First-principles data

bcc V, (110) surface, 16.7 Å film; GGA-PBEsol; density of states N(E) averaged over approximately EF ± 0.2 eV: 1.646 states/eV per atom
Zn3SnMg2S3Se3 (P31m, #157); PBE+D3(BJ); volume: 23.7 A^3/atom
Li2PtSb (F-43m), (110) surface, 13.5 Å film; GGA-PBE; E_surf: 0.61 J m-2
In2GaAlO6 (P-6m2), neutral In vacancy, 30-atom cell, from the pure elements; GGA-PBEsol; E_f: 8.97 eV
IrTaO4 (Pmn2_1, #31), La_{Ta}, 1 in 4; GGA-PBEsol; density of states N(E) averaged over approximately EF ± 0.4 eV: 0.270 states/eV per atom
ZnSiN2 (R3m, #160), (11-20) surface, 7.6 Å film; optB88-vdW; E_vac − E_VBM: 5.60 eV
Cd3F2BrCl3 (Fmm2, #42); optB88-vdW; ΔH_mix relative to Cd3F2Br4 (I4/mmm) and Cd3F2Cl4 (I4/mmm): -1.080 meV per atom
HfTiO4 (Pc), (010) surface, 5.3 Å film; GGA-PBEsol; E_surf: 0.68 J m-2
Co3O4 (Fd-3m, #227); MS2; maximum local spin moment: 2.549 Bohr magnetons [observed: ordered moment = 3.4 μB (spinel, for Co, neutron diffraction)]
GaInN2 (P3m1, #156), (11-20) surface, 10.1 Å film; GGA-PBEsol; E_vac − E_VBM: 5.43 eV
InSc2N3 (C2/m, #12); DFT-LDA; a: 10.54 angstrom; cell parameter along the b axis: 3.185 angstrom; c lattice constant: 9.040 angstrom; mass density: 5.997 g/cm3; average nearest-neighbor distance: 2.204 angstrom; conventional unit cell angle β: 115.7 °
CsCl-type GaIr (Pm-3m, #221), (110) surface, 4.3 Å film; HSEsol; calculated band-gap energy: 0.00 eV